DFT results

| formula | space group | case | method | remark | result |
|---|---|---|---|---|---|
| SiN:H (Si-rich, amorphous, H content 13 at.%, model Si52N56H16) | - | reaction Si-H + H2O → Si-OH + H2 of one molecule with one Si-H bond, one representative scissile bond of 1.48 Å, first coordination shells: 1 H and 3 N around the attacked Si, 1 Si around the leaving H | PBE0-D3(BJ) on r2SCAN+rVV10 geometries | the same calculation in r2SCAN+rVV10 missed its lab check on reaction energies; the glass is a bond-switching model | reaction energy (from the free gas and the empty glass, with the by-product removed to the gas, negative if favourable) -1.11 eV |
| gaseous Ni(CO)2(CNMe) | - | name: dicarbonyl(methyl isocyanide)nickel | ωB97M-V//ωB97X-D3(BJ) | not checked against measurements | vertical electron affinity 0.03 eV; adiabatic electron affinity 0.40 eV; anion vertical detachment energy 1.00 eV |
| alpha-aluminum oxide | #167 | substitutional carbon on the aluminum site next to the oxygen self-interstitial (C_Al–O_i), q = +2, point group C1 | HSE06 at r2SCAN's lattice | - | mean distance from C to 3 O neighbours (for the defect's C) 1.383 Å; bond length O-O (at the defect) 1.399 Å |
| gaseous ZnH(tBu) | - | - | PBE0-D3(BJ) | - | dipole moment 0.41 D; HOMO energy -6.60 eV; calculated HOMO-LUMO gap 6.14 eV; zero-point energy 332.1 kJ/mol; standard entropy at 298 K 343 J/(mol K); harmonic wavenumber of the strongest infrared band 1911 cm-1 |